DFT results

Y<sub>3</sub>Ga<sub>11</sub> in Immm
functional: r2SCAN
plasma frequency ω<sub>p</sub>: 4.57 eV
rms band velocity at the Fermi level: 8.29 ×10⁵ m/s
ρ<sub>0</sub> × λ: 20.7 ×10⁻¹⁶ Ω m²
minimum plasma frequency: 4.36 eV
Drude plasma energy (maximum over directions): 4.70 eV
ρλ along the most favorable axis: 19.9 ×10⁻¹⁶ Ω m²

BaPaBr<sub>6</sub> in C2/m
functional: r²SCAN+rVV10
occupation n_5p per Ba atom: 6.0
occupied Ba 5p band centre relative to the VBM: -13.62 eV
occupation n_6d per Pa atom: 2.2
occupation n_5f per Pa atom: 1.8
occupied Pa 5f band centre relative to the VBM: -1.30 eV
occupation n_4p per Br atom: 5.4

Tl<sub>2</sub>GaF<sub>8</sub> in C2/m
functional: r2SCAN
plasma frequency ω<sub>p</sub>: 2.27 eV
rms band velocity at the Fermi level: 4.95 ×10⁵ m/s
ρ<sub>0</sub> × λ: 49.6 ×10⁻¹⁶ Ω m²
minimum plasma frequency: 1.54 eV
Drude plasma energy (maximum over directions): 3.19 eV
ρλ along the most favorable axis: 25.9 ×10⁻¹⁶ Ω m²

Rb2KTlF4 in P2/m
functional: r2SCAN
non-SOC r2SCAN band gap: 4.46 eV